DFT results

Compound  Symmetry  Case  Theory  Remark  Result  measured
Cs2F4O2Te  I4/mmm, tetragonal  -  r2SCAN  -  calculated minimum direct band gap 3.960 eV  -
Ge2Pd3RuSi2  P4mm, tetragonal  -  r2SCAN  -  net magnetic moment μ 0.07 Bohr magnetons per atom  -
GaHf4O8  F-43m, cubic  -  SevenNet-0 (machine-learned potential)  -  lowest Γ-point phonon frequency excluding acoustic modes (imaginary reported as negative) -92.38 cm-1  -
B2F2O3Sn  P31m, trigonal  -  LDA  -  lowest Γ-point phonon frequency excluding acoustic modes (imaginary reported as negative) 124.3 cm-1  -
RbAlBiH  P3m1  -  PBEsol  without LO-TO splitting  highest Γ-point phonon frequency 1560 cm-1  -
CoNb5Si2  P-4m2, tetragonal  -  PBEsol  -  c33 401.4 GPa; c44 56.63 GPa; Poisson's ratio (Hill) 0.317; isotropic aggregate VP 6.293 km s⁻¹; vt (polycrystal) 3.256 km s⁻¹; Debye characteristic temperature from elastic data 437.4 K  -
Co2PdPt  P4/mmm, tetragonal  alternating spin-up and spin-down (100) planes  r²SCAN-L  -  net magnetic moment μ 0.00 Bohr magnetons per atom  -
C6H2B2Cl2Se4  P-1, triclinic  -3% (001) biaxial strain  DD-r²SCANH  -  calculated minimum direct band gap 4.951 eV  -
CrFe4Ni3  C2, monoclinic  -  r2SCAN  doubtful  average nearest-neighbor distance at the 12-coordinate Cr site 2.554 Å  -
hexagonal diamond Si  -  -3.6% (11-20) biaxial strain  r2SCAN  -  cell parameter a 3.749 Å; cell length c 6.113 Å; D_calc 2.439 g/cm³; average nearest-neighbour interatomic distance 2.300 Å; min. Si–1NN distance 2.300 Å; longest center-to-vertex distance in the Si coordination polyhedron 2.330 Å  unstrained Si (amorphous): density 2.3 g/cm³ (298 K); unstrained Si (δ, hP4, P63/mmc): a = 3.8, c = 6.28 Å (metastable, decompressed from β-Si)
CoGeSr2  R3m, rhombohedral  under uniaxial strain of +2% in the [0001] direction  HSE06  -  calculated band gap 0.00 eV  -
AgAu3Ni8  P-6m2, hexagonal  -  PET-OMat-S (machine-learned potential)  -  volume per atom 13.4 Å³/atom  -